DFT results

crystal & space group & case & method & energy relative to the unstrained cell [meV/atom] & uniaxial stress, positive in tension [GPa] \\
\hline
Ti$_{2}$Sn intermetallic & P6$_{3}$/mmc & -1.5% axial strain in the [11$\bar{2}$0] direction & HISS & 2.578 & -3.009 \\
ordered BaSi$_{0.25}$Ge$_{0.75}$ & Cm & +1.6% [010] uniaxial strain, lateral dimensions fixed & MACE-MPA-0 (machine-learned potential) & 1.273 & 0.749 \\